Simulation summary

diffusion of Al along the fcc Rh Σ5 (310)[001] symmetric tilt GB | PBEsol (remark: the same calculation in r2SCAN missed its lab check) | relative energy of substitutional Al, referenced to the most stable Al state there 0.00 eV | relative energy of the substitutional Al–vacancy pair on Rh sites, referenced to the most stable Al state there 1.44 eV | relative energy of the Al interstitial or interstitialcy, referenced to the most stable Al state there 0.63 eV
Al diffusion along the coincidence interface of Cu(111) with two sheets of 2H-MoS2, matched at 19:12 surface cells, rotated by 6.6°, MoS2 strained by -0.2% and -0.2% | RPBE+D4 (remark: the same calculation in r2SCAN missed its lab check; an idealized interface) | relative energy of substitutional Al, referenced to the most stable Al state there 0.00 eV | relative energy of the substitutional Al–vacancy pair on Cu sites, referenced to the most stable Al state there 0.68 eV
Al diffusion along the coincidence interface of Mo(110) with Ti-terminated TiN(111), matched at 14:13 surface cells, rotated by 0.8°, TiN strained by 0.2% and -2.7% | RPBE (remark: the same calculation in r2SCAN missed its lab check; an idealized interface) | relative energy of substitutional Al, referenced to the most stable Al state there 0.00 eV | relative energy of the substitutional Al–vacancy pair on Mo sites, referenced to the most stable Al state there 2.39 eV | relative energy of the Al interstitial or interstitialcy, referenced to the most stable Al state there 3.96 eV